Calculated properties

At the r2SCAN level, the manganese interstitial in c-BN shows a nearest-neighbor Mn-B distance (charge state +2) of 1.81 Å, a nearest-neighbor Mn-B distance (charge state +1) of 1.78 Å, a nearest-neighbor Mn-B distance (charge state 0) of 1.78 Å and a nearest-neighbor Mn-B distance (charge state -1) of 1.81 Å.